DFT results

According to r2SCAN meta-GGA, orthorhombic TiSnBi (space group No. 70) has a lightness (L*) of 79, an a* coordinate in CIELAB color space of 3, a CIELAB b* of 1 and a CIELAB chroma of 3. According to r2SCAN meta-GGA, Ag2GaBi (space group R-3m) has a lightness (L*) of 86, an a* coordinate in CIELAB color space of -1, a CIELAB b* of 8 and a CIELAB chroma of 8.